HCl on Si(111) terminated by one F atom per surface Si atom, coverage 0.87 per nm², intact / RPA+rSE@PBEsol//r2SCAN+rVV10 (remark: not checked against measurements; an idealized termination) / adsorption energy E_ads (negative = exothermic): -0.11 eV
OH adsorbed on amorphous HfO2 with 6.7 OH per nm², coverage 0.84 per nm², intact / RPBE-D3//r2SCAN+rVV10 (remark: not checked against measurements; one small patch, and a learned potential made the glass) / adsorption energy E_ads (negative = exothermic): -1.32 eV
H₂O adsorbed on the hydroxylated (010) surface of β-Ga₂O₃ bearing 5.8 terminal OH/nm² and 5.8 bridging OH/nm², coverage 0.73 per nm², intact / RPA@PBEsol//r2SCAN+rVV10 (remark: not checked against measurements) / adsorption energy E_ads (negative = exothermic): -0.73 eV
SiH₄ adsorbed on α-cristobalite SiO₂(101) with 4.9 NH₂ per nm², coverage 0.61 per nm², intact / rev-vdW-DF2//r2SCAN+rVV10 (remark: not checked against measurements; the surface is metastable, as it has a lower form) / adsorption energy E_ads (negative = exothermic): -0.20 eV
MeCpH adsorbed on hydroxylated α-Al2O3(0001), with 15.3 bridging OH per nm², coverage 0.73 per nm², intact / rev-vdW-DF2//r2SCAN+rVV10 (remark: not checked against measurements) / adsorption energy E_ads (negative = exothermic): -0.58 eV
SiMe2(NMe2)2 adsorbed on Ru(0001), with a quarter layer of O in hcp hollows (2×2), coverage 0.99 per nm², intact / vdW-DF2 (remark: not checked against measurements) / adsorption energy E_ads (negative = exothermic): -0.96 eV
atomic H adsorbed on Cu(100), with half a layer of Cl in fourfold hollows (c(2×2)), coverage 0.99 per nm² / vdW-DF2 (remark: not checked against measurements) / adsorption energy E_ads (negative = exothermic): -2.00 eV / adsorption energy referenced to half a gas-phase H₂ molecule: 0.45 eV
Ti(OiPr)4 adsorbed on 4H-SiC(0001), with one OH on each top Si atom, coverage 0.56 per nm², intact / rev-vdW-DF2//r2SCAN+rVV10 (remark: not checked against measurements; an idealized termination) / adsorption energy E_ads (negative = exothermic): -0.99 eV
BHCl₂(ads) on Mo(321) / optB88-vdW//rev-vdW-DF2 (remark: the same calculation in rev-vdW-DF2 missed its lab check; some starts fell apart, so it may be short-lived) / E_ads (negative if bound): -2.40 eV / formation energy E_f with respect to gaseous HCl, BH₃ and H₂: -4.19 eV
SiH₂I₂ adsorption on clean Ia-3 Y₂O₃(111), coverage 0.52 per nm², intact / ωB97M-V//r2SCAN+rVV10 (remark: not checked against measurements; at best metastable, as a reacted form is lower in r2SCAN+rVV10) / adsorption energy E_ads (negative = exothermic): -0.73 eV
atomic F adsorbed on fluorinated hexagonal La2O3(0001), with 15.0 F per nm², coverage 0.83 per nm² / ωB97M-V//r2SCAN+rVV10 (remark: not checked against measurements; one of several forms of this termination; the surface is metastable, as it has a lower form; a bond of the surface opens) / adsorption energy E_ads (negative = exothermic): -2.84 eV / adsorption energy referenced to half a gas-phase F₂ molecule: -2.02 eV
HI adsorbed on Si-terminated PtSi(011) (axes b < a < c) / rev-vdW-DF2 (remark: this method missed its lab check; some starts fell apart, so it may be short-lived) / E_ads (negative if bound): -0.28 eV
atomic F adsorbed on a free monolayer of h-BN, coverage 0.74 per nm² / r2SCAN+rVV10 (remark: not checked against measurements; the gap nearly closes, so it's sensitive to the cell and method) / adsorption energy E_ads (negative = exothermic): -1.61 eV / adsorption energy referenced to half a gas-phase F₂ molecule: -0.75 eV
ZnEt2 adsorbed on fluorinated bixbyite In2O3(111), with 3.4 bridging F per nm², coverage 0.56 per nm², intact / ωB97M-V//r2SCAN+rVV10 (remark: not checked against measurements; at best metastable, as a reacted form is lower in r2SCAN+rVV10; a bond of the surface opens) / adsorption energy E_ads (negative = exothermic): -1.22 eV
atomic H on the bare (1̄11) surface of monoclinic ZrO₂, coverage 0.75 per nm² / r2SCAN+rVV10 (remark: not checked against measurements; a self-trapped state could be lower; the gap nearly closes, so it's sensitive to the cell and method) / adsorption energy E_ads (negative = exothermic): -1.33 eV / adsorption energy referenced to half a gas-phase H₂ molecule: 1.00 eV
MoF₆ adsorbed on a freestanding graphene sheet, coverage 0.77 per nm², intact / r2SCAN+rVV10 (remark: not checked against measurements) / adsorption energy E_ads (negative = exothermic): -0.61 eV
CoCp(CO)2 adsorbed on Ge(100)-(2×1), with one H on each dimer atom, coverage 0.78 per nm², intact / rev-vdW-DF2//r2SCAN+rVV10 (remark: not checked against measurements) / adsorption energy E_ads (negative = exothermic): -0.38 eV
W(NtBu)2(NMe2)2 adsorbed on amorphous InGaZnO4 with 6.9 OH per nm², coverage 0.43 per nm², intact / r2SCAN+rVV10 (remark: not checked against measurements; partly dissociated, with a bond stretched by over 18%; one small patch, and a learned potential made the glass; the surface is metastable, as it has a lower form; a bond of the surface opens) / adsorption energy E_ads (negative = exothermic): -2.20 eV
AlMe2Cl adsorbed on Si0.5Ge0.5(100)-(2×1), with one Cl on each dimer atom, coverage 0.82 per nm², intact / RPA+rSE@PBEsol//r2SCAN+rVV10 (remark: not checked against measurements; one random arrangement of the alloy; counts from the monomer, though the vapour can be largely dimers; at best metastable, as a reacted form is lower in r2SCAN+rVV10) / adsorption energy E_ads (negative = exothermic): -0.60 eV
AlMe3 adsorbed on bare wurtzite ZnO(10-10), coverage 0.75 per nm², intact / ωB97M-V//r2SCAN+rVV10 (remark: not checked against measurements; counts from the monomer, though the vapour can be largely dimers; at best metastable, as a reacted form is lower in r2SCAN+rVV10) / adsorption energy E_ads (negative = exothermic): -2.50 eV
MoCl₅(ads) on β-Si₃N₄(0001), surface termination 6.0 NH₂/nm² + 6.0 NH/nm², coverage 0.67 per nm², intact / r2SCAN+rVV10 in VASP (remark: not checked against measurements; the gap nearly closes, so it's sensitive to the cell and method) / adsorption energy E_ads (negative = exothermic): -1.52 eV
H₂O–MoSi₂(110) adsorption system (tetragonal substrate, molybdenum/silicon surface termination) / optB88-vdW//rev-vdW-DF2 (remark: the same calculation in rev-vdW-DF2 missed its lab check) / E_ads (negative if bound): -0.72 eV
SiO on CsCl-type RuSi(110) terminated by both Ru and Si / optB88-vdW//rev-vdW-DF2 (remark: the same calculation in rev-vdW-DF2 missed its lab check; a pose that displaces a surface atom is lower) / E_ads (negative if bound): -1.87 eV / formation energy E_f with respect to gaseous H₂O, SiH₄ and H₂: -0.64 eV
Co(acac)2 adsorbed on Al/Co-terminated CoAl(110) precovered with 4.4 C2H5 per nm², 1.6 nm² cell, acac: acetylacetonate / optB88-vdW//rev-vdW-DF2 (remark: the same calculation in rev-vdW-DF2 missed its lab check on clean surfaces) / E_ads (negative if bound): -1.26 eV